Computed values

At the PBE+D4 level, InAlSb2 [P-4m2] shows a lowest zone-center optical phonon frequency (negative if imaginary) of 44.50 cm-1. According to DFT (r2SCAN), Nb2Ti3MoN6 [P4/mmm] has a ρ of 6.995 g cm⁻³, a ⟨d_NN⟩ of 2.122 angstrom, a unit cell dimension a of 3.063 angstrom, a c lattice constant of 12.89 angstrom and a ⟨d⟩ from the Mo site to its 6 NNs of 2.184 angstrom.